Computed values

ScI₃O₉ (space group P6₃, hexagonal)
functional: DFT-PBEsol
Θ_D (elastic): 257.6 K

GaAl₂AsSb₂ (space group P3m1, trigonal)
functional: DFT (LDA)
C13: 31.61 GPa
C33: 121.4 GPa
C44: 29.80 GPa
ν (Hill average): 0.263
Vickers hardness predicted by an empirical model: 5.171 GPa
longitudinal wave velocity of the polycrystalline aggregate: 4.805 km s⁻¹

BaSrHfZrO₆ (space group F4̄3m, cubic), ε_biax = +2% in the (001) plane
functional: HSE06@PBE
calculated minimum direct band gap: 5.093 eV

GaAlN₂ (space group R3̄m, rhombohedral)
functional: revPBE+D3
cell volume per atom: 9 Å³/atom